Calculated properties

- CdHgS2, slab cut parallel to the (11-20) plane, ca. 8 Å thick, outermost sulfur exchanged for tellurium: GGA-PBEsol mean distance to the nearest neighbour 2.570 Å, height between the outermost atoms 7.431 Å, distance from a replaced site to the nearest atom of the rest of the film 2.731 Å
- FeTeS(0 1 0) slab (#14), 8.9 Å slab: MACE-MPA-0 (machine-learned potential) surface energy 0.3 J/m2
- delta-TiH2, W_Ti, 1/16 substitution: GGA-PBEsol density of states within about 0.4 eV of the Fermi level 0.443 states/eV per atom
- cubic SrTiO3, Ga_Ti, 1/8 substitution: RPBE (remark: doubtful: it includes the strain energy of another functional's geometry) substitution energy 5.7 eV